Calculated properties

crystal, symmetry, case, method, remark, result, observed
CrMo2, #164, -, GGA-PBE, -, calculated density 9.100 g/cm3; average nearest-neighbour interatomic distance 2.560 Å; unit cell dimension a 2.914 Å; lattice constant c 6.051 Å; mean Mo-site bond distance (CN = 12) 2.788 Å, -
HfVMoC2, R3m, -, GGA-PBE, -, calculated density 9.547 g/cm3; average nearest-neighbour interatomic distance 2.132 Å; unit cell dimension a 3.119 Å; lattice constant c 21.64 Å; mean Hf-site bond distance (CN = 3) 2.214 Å, -
ordered MgSi0.5Ge0.5O3, #146, -, r²SCAN, -, calculated density 4.477 g/cm3; average nearest-neighbour interatomic distance 1.849 Å; unit cell dimension a 4.913 Å; lattice constant c 13.06 Å; mean Si-site bond distance (CN = 6) 1.813 Å, -
HgMgS3Zn, #156, -, GGA-PBEsol, -, calculated density 4.788 g/cm3; average nearest-neighbour interatomic distance 2.403 Å; unit cell dimension a 3.971 Å; lattice constant c 9.816 Å; mean Mg-site bond distance (CN = 4) 2.434 Å, -
O6SnTi2, #21, -, GGA-PBEsol, -, calculated density 2.740 g/cm3; average nearest-neighbour interatomic distance 1.818 Å; unit cell dimension a 5.742 Å; b lattice parameter 10.24 Å; lattice constant c 6.396 Å; mean Ti-site bond distance (CN = 4) 1.805 Å, -
trisodium phosphate (Na3PO4), #121, -, GGA-PBE, -, calculated density 2.420 g/cm3; average nearest-neighbour interatomic distance 1.850 Å; unit cell dimension a 4.966 Å; lattice constant c 9.124 Å; mean P-site bond distance (CN = 4) 1.566 Å, -
H2HfO6Sb2, #164, under 6 GPa pressure, PBE+D3(BJ), -, calculated density 6.604 g/cm3; average nearest-neighbour interatomic distance 1.831 Å; shortest Hf–X distance (X in the first shell) 2.038 Å; maximum distance from Hf to its first-shell neighbors 2.038 Å; volumetric strain -22.45 %, -
wurtzite gallium antimonide, -, -, LDA, -, calculated density 5.725 g/cm3; average nearest-neighbour interatomic distance 2.619 Å; unit cell dimension a 4.268 Å; lattice constant c 7.040 Å; mean Sb-site bond distance (CN = 4) 2.623 Å, "GaSb (sphalerite, F-43m): density = 5.619 g/cm³"
Al3O6Y, #146, -, GGA-PBE, -, calculated density 4.467 g/cm3; average nearest-neighbour interatomic distance 1.920 Å; unit cell dimension a 5.065 Å; lattice constant c 13.34 Å; mean Y-site bond distance (CN = 6) 2.308 Å, -
CrN2W, #187, -, GGA-PBE, not the ground state, calculated density 11.55 g/cm3; average nearest-neighbour interatomic distance 2.125 Å; unit cell dimension a 2.835 Å; lattice constant c 5.450 Å; mean Cr-site bond distance (CN = 6) 2.121 Å, -
ordered In0.5Al0.5P0.25As0.75, #25, -, GGA-PBEsol, -, calculated density 4.533 g/cm3; average nearest-neighbour interatomic distance 2.469 Å; unit cell dimension a 4.124 Å; b lattice parameter 8.224 Å; lattice constant c 5.825 Å; mean As-site bond distance (CN = 4) 2.542 Å, -
ordered ZnS0.25Se0.25Te0.5, #160, -, GGA-PBE, -, calculated density 5.078 g/cm3; average nearest-neighbour interatomic distance 2.501 Å; unit cell dimension a 4.174 Å; lattice constant c 40.82 Å; mean Zn-site bond distance (CN = 4) 2.557 Å, -
GeO6SiZr, #3, -, GGA-PBE, -, calculated density 2.839 g/cm3; average nearest-neighbour interatomic distance 1.717 Å; unit cell dimension a 5.379 Å; b lattice parameter 6.178 Å; lattice constant c 5.696 Å; lattice angle β of the conventional cell 117.2 deg, -
lithium digermanate (Li2Ge2O5), #37, -, GGA-PBEsol, -, calculated density 3.496 g/cm3; average nearest-neighbour interatomic distance 1.780 Å; unit cell dimension a 5.968 Å; b lattice parameter 15.33 Å; lattice constant c 4.967 Å; mean Ge-site bond distance (CN = 4) 1.761 Å, -
Al2PAs, R3m, -, GGA-PBEsol, -, calculated density 3.064 g/cm3; average nearest-neighbour interatomic distance 2.393 Å; unit cell dimension a 3.942 Å; lattice constant c 19.32 Å; mean As-site bond distance (CN = 4) 2.439 Å, -
millerite-type nickel selenide, -, -, rev-vdW-DF2, -, calculated density 7.202 g/cm3; average nearest-neighbour interatomic distance 2.372 Å; unit cell dimension a 9.954 Å; lattice constant c 3.329 Å; minimum distance from Ni to any other atom 2.372 Å, "density = 7.114 g/cm³ (γ, millerite type, powder, X-ray), a = 10.007, c = 3.333 Å (γ, millerite type, hexagonal axes, X-ray powder diffraction)"